First-principles data

Formula & Space group & Theory & Result \\
\hline
Ti$_{2}$Nb$_{2}$VB$_{6}$ & Cmmm & r2SCAN & spectral reflectance R(λ) at 450 nm 46 %; spectral reflectance R(λ) at 550 nm 54 %; spectral reflectance R(λ) at 633 nm 56 %; spectral reflectance R(λ) at 650 nm 56 % \\
BaSrGa2Ge2 & P63/mmc & r2SCAN & wavelength of the reflectance dip 470 nm; reflectance at the dip minimum 37 % \\
C14H17ClN2O3 & P-1 & r2SCAN+rVV10 shifted to the HSE06 gap & computed onset–gap separation (E$_{onset}$ − E$_{gap}$) 0.05 eV; direct-transition absorption onset at α = 10 × 10⁴ cm⁻¹ 2.98 eV; coefficient of direct absorption for 589 nm light 0.00 per μm; ideal solar cell efficiency η (thickness L = 0.5 μm, direct absorption) 6.4 % \\
Na4MnO4 & P-1 & r2SCAN+U & mean Bader charge on sodium atoms 0.86 e; mean Bader charge on manganese atoms 1.80 e; mean Bader charge on oxygen atoms -1.31 e \\